Computed values

At the r²SCAN level, Pt7Ga (Fm-3m, no. 225) (remark: metallic, and in good metals electrons carry most of the heat) shows an electronic thermal conductivity by Wiedemann Franz at 300 K of 28 W/(m K), a bulk over shear modulus of 4.41, a longitudinal sound speed of 4.11 km/s, a transverse sound speed of 1.71 km/s, a mean sound speed of 1.94 km/s, a Debye temperature of 233 K and a minimum lattice thermal conductivity of 0.68 W/(m K). At the r²SCAN level, Hf2Nb2Al3 (P6/mmm, no. 191) (remark: metallic, and in good metals electrons carry most of the heat) shows an electronic thermal conductivity by Wiedemann Franz at 300 K of 14 W/(m K), a bulk over shear modulus of 1.44, a longitudinal sound speed of 5.76 km/s, a transverse sound speed of 3.46 km/s, a mean sound speed of 3.82 km/s, a Debye temperature of 436 K and a minimum lattice thermal conductivity of 1.0 W/(m K). At the r²SCAN level, Cu3SiSe4 (I-42m, no. 121) (remark: metallic, and in good metals electrons carry most of the heat) shows an electronic thermal conductivity by Wiedemann Franz at 300 K of 17 W/(m K), a bulk over shear modulus of 2.80, a longitudinal sound speed of 4.52 km/s, a transverse sound speed of 2.22 km/s, a mean sound speed of 2.50 km/s, a Debye temperature of 272 K and a minimum lattice thermal conductivity of 0.67 W/(m K). At the r²SCAN level, Ho2AlSi2 (Immm, no. 71) (remark: metallic, and in good metals electrons carry most of the heat) shows an electronic thermal conductivity by Wiedemann Franz at 300 K of 30 W/(m K), a bulk over shear modulus of 1.46, a longitudinal sound speed of 5.17 km/s, a transverse sound speed of 3.10 km/s, a mean sound speed of 3.43 km/s, a Debye temperature of 376 K and a minimum lattice thermal conductivity of 0.86 W/(m K). According to r²SCAN, Y2Pd2In (P4/mbm, no. 127) (remark: metallic, and in good metals electrons carry most of the heat) has an electronic thermal conductivity by Wiedemann Franz at 300 K of 19 W/(m K), a bulk over shear modulus of 2.59, a longitudinal sound speed of 4.27 km/s, a transverse sound speed of 2.16 km/s, a mean sound speed of 2.42 km/s, a Debye temperature of 257 K and a minimum lattice thermal conductivity of 0.61 W/(m K). According to r²SCAN, Nb2IrAl3 (P63/mmc, no. 194) (remark: metallic, and in good metals electrons carry most of the heat) has an electronic thermal conductivity by Wiedemann Franz at 300 K of 15 W/(m K), a bulk over shear modulus of 1.73, a longitudinal sound speed of 6.34 km/s, a transverse sound speed of 3.62 km/s, a mean sound speed of 4.02 km/s, a Debye temperature of 481 K and a minimum lattice thermal conductivity of 1.2 W/(m K). According to r²SCAN, InSn3 (I4/mmm, no. 139) (remark: metallic, and in good metals electrons carry most of the heat) has an electronic thermal conductivity by Wiedemann Franz at 300 K (PBEsol) of 46 W/(m K), a bulk over shear modulus of 5.56, a longitudinal sound speed of 2.88 km/s, a transverse sound speed of 1.10 km/s, a mean sound speed of 1.25 km/s, a Debye temperature of 124 K and a minimum lattice thermal conductivity of 0.31 W/(m K). At the r²SCAN level, V3C2 (R-3c, no. 167) (remark: metallic, and in good metals electrons carry most of the heat) shows an electronic thermal conductivity by Wiedemann Franz at 300 K of 14 W/(m K), a bulk over shear modulus of 2.11, a longitudinal sound speed of 8.80 km/s, a transverse sound speed of 4.74 km/s, a mean sound speed of 5.29 km/s, a Debye temperature of 727 K and a minimum lattice thermal conductivity of 2.2 W/(m K). According to r²SCAN, CaY4 (I4/m, no. 87) (remark: metallic, and in good metals electrons carry most of the heat) has an electronic thermal conductivity by Wiedemann Franz at 300 K (PBEsol) of 12 W/(m K), a bulk over shear modulus of 1.75, a longitudinal sound speed of 3.97 km/s, a transverse sound speed of 2.26 km/s, a mean sound speed of 2.51 km/s, a Debye temperature of 228 K and a minimum lattice thermal conductivity of 0.44 W/(m K). At the r²SCAN level, ScAg5 (P-62m, no. 189) (remark: metallic, and in good metals electrons carry most of the heat) shows an electronic thermal conductivity by Wiedemann Franz at 300 K of 45 W/(m K), a bulk over shear modulus of 3.28, a longitudinal sound speed of 3.93 km/s, a transverse sound speed of 1.83 km/s, a mean sound speed of 2.06 km/s, a Debye temperature of 235 K and a minimum lattice thermal conductivity of 0.62 W/(m K). According to r²SCAN, Sc3GeSe2 (Immm, no. 71) (remark: metallic, and in good metals electrons carry most of the heat) has an electronic thermal conductivity by Wiedemann Franz at 300 K of 37 W/(m K), a bulk over shear modulus of 1.47, a longitudinal sound speed of 5.71 km/s, a transverse sound speed of 3.41 km/s, a mean sound speed of 3.78 km/s, a Debye temperature of 410 K and a minimum lattice thermal conductivity of 0.93 W/(m K). According to r²SCAN, SrGa3Al (I4mm, no. 107) (remark: metallic, and in good metals electrons carry most of the heat) has an electronic thermal conductivity by Wiedemann Franz at 300 K (PBEsol) of 38 W/(m K), a bulk over shear modulus of 2.11, a longitudinal sound speed of 4.31 km/s, a transverse sound speed of 2.32 km/s, a mean sound speed of 2.59 km/s, a Debye temperature of 279 K and a minimum lattice thermal conductivity of 0.65 W/(m K).